Crystal  Case  Functional  Remark  Result
amorphous Ga2O3 (a-Ga2O3)  Ga atom (bonded to 5 O; 3.75 Å from the defect) at interstitial H (charge -1; as a hydroxyl; nearest metals Ga at 2.4 Å, Ga at 2.7 Å, Ga at 3.6 Å, Ga at 3.7 Å and Ga at 3.7 Å)  HSE06 on r2SCAN geometries  such values missed their lab check; a learned potential made the glass; metals trap two of the electrons, and in HSE06 such forms are almost never as stable as charge +1  NQCC C_Q for Ga-71 -29.1 MHz
amorphous GaZnO_x (Ga/Zn = 5/1)  Ga atom (bonded to 6 O; to 4 O without the defect; 2.39 Å from the defect) at interstitial H (charge +1; as a hydroxyl; nearest metals Ga at 2.3 Å, Ga at 2.4 Å, Ga at 2.5 Å, Ga at 2.5 Å and Ga at 3.1 Å)  r²SCAN  such values missed their lab check; a learned potential made the glass  NQCC C_Q for Ga-71 17.8 MHz; asymmetry parameter η of the electric field gradient tensor 0.26
amorphous multicomponent oxide with In, Ga and Zn cations in a mole ratio of 1:2:1  Ga atom (bonded to 4 O at 1.82 to 1.89 Å) (the lower in coupling of 2 such), defect-free, quenched sample 2  LAK on r2SCAN geometries  such values missed their lab check; a learned potential made the glass  NQCC C_Q for Ga-71 -13.1 MHz
amorphous Ga-Zn oxide (Ga:Zn = 2:1)  Ga atom (bonded to 4 O; to 5 O without the defect; 3.48 Å from the defect) at an O vacancy (charge +2; the missing O was bonded to 3 Ga; nearest metals Ga at 2.4 Å, Ga at 2.5 Å, Ga at 2.6 Å, Ga at 2.8 Å and Zn at 3.0 Å)  r²SCAN  such values missed their lab check; a learned potential made the glass; includes a lasting rearrangement of the glass  NQCC C_Q for Ga-71 19.4 MHz; asymmetry parameter η of the electric field gradient tensor 0.13
amorphous InGaO_x (In/Ga = 1/1)  Ga atom (neighbours O at 1.80, 1.86 and 1.89 Å; H at 1.63 Å; nearest metal Ga at 2.83 Å; 1.63 Å from the defect) at an O vacancy holding two H (charge 0; as two H on metals; the missing O was bonded to 1 In and 2 Ga; nearest metals Ga at 1.9 Å, Ga at 2.0 Å, In at 2.2 Å, In at 3.2 Å and Ga at 3.2 Å)  LAK on r2SCAN geometries  such values missed their lab check; a learned potential made the glass  NQCC C_Q for Ga-71 -19.7 MHz; asymmetry parameter η of the electric field gradient tensor 0.72
amorphous multicomponent oxide with In, Ga and Zn cations in a mole ratio of 1:3:2  Ga atom (bonded to 5 O at 1.87 to 2.09 Å), defect-free, quenched sample 4  LAK on r2SCAN geometries  such values missed their lab check; a learned potential made the glass  NQCC C_Q for Ga-71 -13.0 MHz
low-density amorphous structure of InGaZnO4 at 4.75 grams per cubic centimetre  Ga atom (bonded to 4 O at 1.82 to 1.89 Å), defect-free, quenched sample 8  HSE06 on r2SCAN geometries  such values missed their lab check; a learned potential made the glass  NQCC C_Q for Ga-71 -20.6 MHz
amorphous GaZnO_x (Ga/Zn = 1/1)  Ga atom (bonded to 4 O; 3.41 Å from the defect) at an O vacancy holding two H (charge 0; as two H on metals; the missing O was bonded to 2 Ga and 2 Zn; nearest metals Ga at 1.9 Å, Zn at 2.3 Å, Zn at 2.7 Å, Zn at 3.0 Å and Ga at 3.0 Å)  r²SCAN  such values missed their lab check; a learned potential made the glass  NQCC C_Q for Ga-71 19.4 MHz; asymmetry parameter η of the electric field gradient tensor 0.51
amorphous multicomponent oxide with In, Ga and Zn cations in a mole ratio of 2:2:1  Ga atom (bonded to 4 O; 2.45 Å from the defect) at interstitial H (charge -1; as H on metal; nearest metals In at 1.7 Å, Ga at 2.5 Å, Ga at 2.6 Å, Ga at 3.3 Å and Ga at 3.3 Å)  HSE06 on r2SCAN geometries  such values missed their lab check; a learned potential made the glass; the structure isn't a minimum in HSE06; usually not the lowest form at this charge  NQCC C_Q for Ga-71 -26.0 MHz
amorphous GaZnO_x (Ga/Zn = 1/2)  Ga atom (neighbours O at 1.83, 1.83, 1.84 and 1.88 Å; nearest metal Zn at 3.06 Å; 2.4 Å from the defect) at interstitial H (charge +1; as a hydroxyl; nearest metals Ga at 2.4 Å, Zn at 2.5 Å, Zn at 2.5 Å, Zn at 2.6 Å and Zn at 2.8 Å)  r²SCAN  such values missed their lab check; a learned potential made the glass; includes a lasting rearrangement of the glass  NQCC C_Q for Ga-71 11.4 MHz; asymmetry parameter η of the electric field gradient tensor 0.13
amorphous multicomponent oxide with In, Ga and Zn cations in a mole ratio of 3:1:1  Ga atom (bonded to 4 O; 2.91 Å from the defect) at interstitial H (charge -1; as a hydroxyl; nearest metals Ga at 2.3 Å, In at 2.5 Å, In at 2.5 Å, In at 2.8 Å and Ga at 2.9 Å)  LAK on r2SCAN geometries  such values missed their lab check; a learned potential made the glass; it may ionize in a larger cell; metals trap two of the electrons, and in HSE06 such forms are almost never as stable as charge +1; includes a lasting rearrangement of the glass; the sign means little, as η is near 1  NQCC C_Q for Ga-71 -15.2 MHz
amorphous multicomponent oxide with In, Ga and Zn cations in a mole ratio of 4:2:3  Ga atom (bonded to 4 O; 2.82 Å from the defect) at an O vacancy holding two H (charge +2; as one H on metal and a hydroxyl; the missing O was bonded to 2 In and 2 Ga; nearest metals Ga at 1.8 Å, Ga at 2.2 Å, In at 2.4 Å, In at 2.5 Å and Zn at 3.5 Å)  r²SCAN  such values missed their lab check; a learned potential made the glass; the sign means little, as η is near 1  NQCC C_Q for Ga-71 8.4 MHz; asymmetry parameter η of the electric field gradient tensor 0.90